Calculations on BaCo2Sn2 (I4/mmm) (on the lattice of BaIr2Sn2) with DFT (PBEsol) yield a net magnetic moment μ of 0.15 Bohr magnetons per atom.

Calculations on CaCuSb (P6_3/mmc) (on the lattice of CaCuAs) with DFT (r2SCAN) yield a mean nearest-neighbor separation of 2.639 Å and a mean Sb-site bond distance (CN = 3) of 2.400 Å.